Ga4GeO4 (#36)
functional: DFT (PBEsol)
conduction-band effective mass: 0.18 mₑ

AuTaBr6 (R-3)
functional: HSE06 hybrid DFT
conduction-band effective mass: 0.69 mₑ

Ga3BP4 (#38)
functional: HSEsol
conduction-band effective mass: 0.41 mₑ

C4H5N2O3P (#14), under 3 GPa
functional: AK13
conduction-band effective mass: 3.76 mₑ

barium palladium telluride (Ba2PdTe) (#166)
functional: rMS-RPBEl
conduction-band effective mass: 0.30 mₑ

YbBr2 (ytterbium(II) bromide) (#164)
functional: rVV10
conduction-band effective mass: 0.27 mₑ

C2I4O2Pt2 (#15)
functional: rVV10
remark: doubtful
conduction-band effective mass: 1.97 mₑ

calcium hafnium oxide (Ca2HfO4) (#139)
functional: MGGAC
conduction-band effective mass: 0.53 mₑ

MgAl2O4 (Cmce)
functional: HSE06 hybrid DFT
conduction-band effective mass: 0.37 mₑ

Al2AgCuS3Te (#8)
functional: PBEsol+D3(BJ)
conduction-band effective mass: 0.19 mₑ

C14H8Se2 (P21/c), +2% biaxial strain in the (100) plane, other dimensions held
functional: TASK
conduction-band effective mass: 2.57 mₑ

lithium zinc scandium oxide (LiZn2ScO4) (#40)
functional: r2SCAN meta-GGA
conduction-band effective mass: 0.43 mₑ

NiAs-type barium oxide, under 4 GPa
functional: DFT (PBEsol)
conduction-band effective mass: 0.49 mₑ
experiment: BaO (phase not stated) at ambient pressure: electron mass 0.86 m_e (500 to 700 K, polaron, Hall mobility)

CsHI2 (#140), uniaxially strained by -1.5% along [100], zero transverse strain
functional: r²SCAN+SOC
conduction-band effective mass: 0.68 mₑ

MgAlInGeO6 (R3), on the lattice of MgAlInSnO6
functional: HSE06 hybrid DFT
conduction-band effective mass: 0.28 mₑ

ZrLuSbO6 (#149)
functional: TASK
conduction-band effective mass: 0.62 mₑ